Within r2SCAN, Pt14VMg [#123] is found to have a magnetic moment of 0.00 μB/atom. In3Co2Y3 [#38] was studied in r2SCAN, where its magnetic moment equals 0.00 μB/atom. Pt3Na2O8 [#12] was studied in r2SCAN, where its magnetic moment equals 0.15 μB/atom. Within r2SCAN+U, Cs2FeF5 [P4/mmm] is found to have a magnetic moment of 0.00 μB/atom. Within r2SCAN+U+rVV10, Cu2CoCl5 [Cm] is found to have a magnetic moment of 0.00 μB/atom. Within r2SCAN, Ba5GaRu2O11 [Pnma] is found to have a magnetic moment of 0.00 μB/atom. CrScCu2O4 [#164] was studied in r2SCAN+U, where its magnetic moment equals 0.38 μB/atom. Np2Cs5F12 [#2] was studied in r2SCAN+U, where its magnetic moment equals 0.37 μB/atom. Within r2SCAN+rVV10, YGdH2I4 [#187] is found to have a magnetic moment of 0.00 μB/atom. Within r2SCAN+U, Mn4O7F [#1] is found to have a magnetic moment of 1.08 μB/atom. Within r2SCAN, Au7Pd4Mn [#2] is found to have a magnetic moment of 0.00 μB/atom. Within r2SCAN+U+rVV10, Mn3CuO8 [#166] is found to have a magnetic moment of 0.67 μB/atom. MoCaSbO6 [#15] was studied in r2SCAN+U, where its magnetic moment equals 0.00 μB/atom. CeB12H12 [P31c] was studied in r2SCAN, where its magnetic moment equals 0.08 μB/atom. Within r2SCAN, Al3WY3Ge2 [#189] is found to have a magnetic moment of 0.00 μB/atom. Within r2SCAN+U+rVV10, CrRbCs2Cl6 [#225] is found to have a magnetic moment of 0.00 μB/atom.